Computed values

MACE-MPA-0 (machine-learned potential) predicts that Bi2 O7 Si2 (C2/m) (-0.5% (001) biaxial strain) has an energy relative to the unstrained cell of 0.353 meV/atom and a mean in-plane stress, positive in tension of -0.784 GPa.

MACE-MPA-0 (machine-learned potential) gives Al4 Co5 (I4/mmm) (-1.5% (001) biaxial strain) an energy relative to the unstrained cell of 3.603 meV/atom and a mean in-plane stress, positive in tension of -3.221 GPa.

PET-OMat-S (machine-learned potential) gives F6 Mn1 Ti1 (Fm-3m) (under biaxial strain of -1.5% in the (111) plane, other dimensions fixed) an energy relative to the unstrained cell of 3.447 meV/atom and a mean in-plane stress, positive in tension of -2.430 GPa.

PET-OMat-S (machine-learned potential) predicts that Al1 Cu2 Fe1 O4 (P-3m1) (under biaxial strain of +3% in the (10-10) plane, other dimensions fixed) has an energy relative to the unstrained cell of 19.21 meV/atom and a mean in-plane stress, positive in tension of 6.077 GPa.

DFT (PBEsol) gives Ca8 Co1 (Fm-3m) (-1.5% axial strain in the [110] direction) an energy relative to the unstrained cell of 0.837 meV/atom and a uniaxial stress, positive in tension of -0.506 GPa.

PET-MAD-S 1.6 (machine-learned potential) predicts that C1 In2 O1 (R-3m) (under biaxial strain of +1.6% in the (0001) plane, other dimensions fixed) has an energy relative to the unstrained cell of 6.815 meV/atom and a mean in-plane stress, positive in tension of 4.503 GPa.

CHGNet 0.3.0 (machine-learned potential) predicts that brookite (TiO2) (strained +4.5% in shear between [010] and [001]) has an energy relative to the unstrained cell of 3.805 meV/atom and a shear stress of 2.595 GPa.

TM gives B1 C4 Cu1 N4 (P-43m) (under biaxial strain of +2% in the (110) plane, other dimensions fixed) an energy relative to the unstrained cell of 4.549 meV/atom and a mean in-plane stress, positive in tension of 2.514 GPa.

PET-OMat-S (machine-learned potential) gives MnV5B8 (C2) (-1% biaxial strain in the (100) plane) an energy relative to the unstrained cell of 3.724 meV/atom and a mean in-plane stress, positive in tension of -7.114 GPa.

TPSS gives delafossite ScCuO2 (R-3m) (+1.5% (0001) biaxial strain) an energy relative to the unstrained cell of 3.516 meV/atom and a mean in-plane stress, positive in tension of 3.204 GPa.

PET-OMat-S (machine-learned potential) predicts that Al5 As4 In2 Sb3 (R3m) (+1.5% axial strain in the [0001] direction) has an energy relative to the unstrained cell of 1.718 meV/atom and a uniaxial stress, positive in tension of 1.327 GPa.

DFT (PBEsol) gives Cs1 In3 (I-4m2) (-0.5% axial strain in the [001] direction) an energy relative to the unstrained cell of 0.249 meV/atom and a uniaxial stress, positive in tension of -0.271 GPa.

DFT (PBEsol) gives D019 Ti3Sn (P63/mmc) (+1% (0001) biaxial strain) an energy relative to the unstrained cell of 2.215 meV/atom and a mean in-plane stress, positive in tension of 2.321 GPa.

DFT (PBEsol) gives Al2 In2 Li4 S5 Se3 (P1) (+0.5% (100) biaxial strain) an energy relative to the unstrained cell of 0.221 meV/atom and a mean in-plane stress, positive in tension of 0.402 GPa.

DFT (r2SCAN) predicts that C9 Si2 Sn1 (P-4m2) (+3.6% strain along [110], no Poisson relaxation) has an energy relative to the unstrained cell of 15.73 meV/atom and a uniaxial stress, positive in tension of 16.29 GPa.

DFT (PBEsol) predicts that Au5 Cr1 (C2/m) (+2% strain along [001], no Poisson relaxation) (remark: doubtful) has an energy relative to the unstrained cell of 4.148 meV/atom.

HISS gives IrCu4Ag (P3m1) (+1% uniaxial strain along [11-20]) an energy relative to the unstrained cell of 0.073 meV/atom and a uniaxial stress, positive in tension of 1.019 GPa.

DFT (r2SCAN) predicts that Ag1 B1 Pt1 (P-3m1) (-3% strain along [11-20], no Poisson relaxation) has an energy relative to the unstrained cell of 7.107 meV/atom and a uniaxial stress, positive in tension of -5.788 GPa.

DFT (PBEsol) gives CuAl2-type AgIn2 (+1.5% axial strain in the [001] direction) (remark: doubtful: the k-mesh, or the interpolation on it, may be too coarse) an energy relative to the unstrained cell of 0.621 meV/atom and a uniaxial stress, positive in tension of 1.077 GPa.

DFT (PBEsol) gives Co4 Ga1 (I4/m) (-2.4% (001) biaxial strain) an energy relative to the unstrained cell of 10.13 meV/atom and a mean in-plane stress, positive in tension of -6.711 GPa.

PET-OMat-S (machine-learned potential) gives C3 P2 Ta5 (R-3m) (+3% strain along [0001], no Poisson relaxation) an energy relative to the unstrained cell of 10.41 meV/atom and a uniaxial stress, positive in tension of 8.768 GPa.

PET-OMAD-S (machine-learned potential) gives Al16 Cu1 Rh1 Ru6 (C2/m) (+1% (001) biaxial strain) an energy relative to the unstrained cell of 1.444 meV/atom and a mean in-plane stress, positive in tension of 1.679 GPa.

MACE-MPA-0 (machine-learned potential) predicts that Al3 Cd2 Cr1 O8 (R-3m) (strained +2.25% in shear between [11-20] and [0001]) has an energy relative to the unstrained cell of 1.035 meV/atom and a shear stress of 1.330 GPa.

DFT (r2SCAN) gives Hg1 Li2 S2 Sn1 Te2 (C2) (strained +3.6% in shear between [010] and [001]) an energy relative to the unstrained cell of 2.357 meV/atom and a shear stress of 0.722 GPa.

DFT (PBEsol) predicts that Po1 Zn1 (P63mc) (+1% (0001) biaxial strain) has an energy relative to the unstrained cell of 1.649 meV/atom and a mean in-plane stress, positive in tension of 0.839 GPa.

DFT (PBEsol) predicts that Ba2 Cl2 P1 Tl1 (P-6m2) (-1.5% axial strain in the [1-100] direction) has an energy relative to the unstrained cell of 0.786 meV/atom and a uniaxial stress, positive in tension of -0.438 GPa.

PET-MAD-S 1.6 (machine-learned potential) gives B8 Nb1 V7 (C2) (+3% (001) biaxial strain) an energy relative to the unstrained cell of 30.28 meV/atom and a mean in-plane stress, positive in tension of 16.34 GPa.

DFT (PBEsol) gives cubic antiperovskite Ca3GeO (+3% (001) biaxial strain) an energy relative to the unstrained cell of 15.06 meV/atom and a mean in-plane stress, positive in tension of 3.859 GPa.

DFT-LDA gives Co3 Pd5 (P4/mmm) (+1.5% (001) biaxial strain) an energy relative to the unstrained cell of 4.853 meV/atom and a mean in-plane stress, positive in tension of 3.671 GPa.

SevenNet-l3i5 (machine-learned potential) predicts that Ba1 Ni1 P4 Pd1 (I-4m2) (-1.5% axial strain in the [100] direction) has an energy relative to the unstrained cell of 1.245 meV/atom and a uniaxial stress, positive in tension of -1.379 GPa.

DFT (r2SCAN) gives Cl8 K1 Na1 Tl2 (I-4) (-2% axial strain in the [100] direction) an energy relative to the unstrained cell of 0.810 meV/atom and a uniaxial stress, positive in tension of -0.385 GPa.

EAM (force field) gives Au6 Mg1 Pd1 (I4/mmm) (-2.4% (001) biaxial strain) an energy relative to the unstrained cell of 5.728 meV/atom and a mean in-plane stress, positive in tension of -2.447 GPa.